Computed values

crystal & system & functional & remark & ICOHP averaged over the bonds from added F to its La neighbours (4 bonded, one or more over 0.6 Å higher than the F) [eV] & bond order (ICOBI) averaged over the bonds from added F to its La neighbours (4 bonded, one or more over 0.6 Å higher than the F) \\
\hline
HF/hexagonal La2O3(0001) at 5.8 HF nm⁻², from the clean surface & in-plane supercell area: 1.20 nm2 & r2SCAN+rVV10 & a rebuilt layer, which a real surface needn't reach; from a provisional projection & -2.33 & 0.24 \\